tetragonal Ta8Si (I4/mmm) / PET-OMat-S (machine-learned potential) (remark: doubtful: the cell is unstable against strain in DFT) / elastic constant C44: 75.38 GPa / Poisson's ratio (Hill average): 0.383
rhombohedral MoZr4N5 (R-3m) / MACE-MPA-0 (machine-learned potential) / elastic constant C44: 129.0 GPa / Poisson's ratio (Hill average): 0.315 / longitudinal speed of sound in a polycrystal: 7.095 km/s / transverse speed of sound in a polycrystal: 3.687 km/s / elastic Debye temperature: 537.8 K
trigonal Al2Ca2S5 (P-3m1) / PET-MAD-S 1.6+D3(BJ) (machine-learned potential) / elastic constant C44: 19.55 GPa / Poisson's ratio (Hill average): 0.263
Be2HgZn2Te5 (I-4m2) / PET-MAD-S 1.6+D3(BJ) (machine-learned potential) / elastic constant C44: 34.84 GPa / Poisson's ratio (Hill average): 0.275 / longitudinal speed of sound in a polycrystal: 3.762 km/s / transverse speed of sound in a polycrystal: 2.095 km/s / elastic Debye temperature: 232.0 K
tetragonal Au4Sc3 (I4/mmm) / MACE-MPA-0 (machine-learned potential) / elastic constant C44: 43.11 GPa / Poisson's ratio (Hill average): 0.306 / longitudinal speed of sound in a polycrystal: 3.668 km/s / transverse speed of sound in a polycrystal: 1.939 km/s / elastic Debye temperature: 238.8 K
rhombohedral ordered Li0.5K0.5PbCl3 (R3) / SevenNet-l3i5 (machine-learned potential) / elastic constant C44: 8.53 GPa / Poisson's ratio (Hill average): 0.350 / longitudinal speed of sound in a polycrystal: 2.660 km/s / transverse speed of sound in a polycrystal: 1.276 km/s / elastic Debye temperature: 136.6 K
Ir3Co4Rh (P4mm) / MACE-MPA-0 (machine-learned potential) / elastic constant C44: 172.5 GPa / Poisson's ratio (Hill average): 0.280 / longitudinal speed of sound in a polycrystal: 5.587 km/s / transverse speed of sound in a polycrystal: 3.089 km/s / elastic Debye temperature: 438.1 K
tetragonal NiMn2Si (I4/mmm) / PBEsol / elastic constant C44: 140.6 GPa / Poisson's ratio (Hill average): 0.315 / longitudinal speed of sound in a polycrystal: 6.925 km/s / transverse speed of sound in a polycrystal: 3.598 km/s / elastic Debye temperature: 541.1 K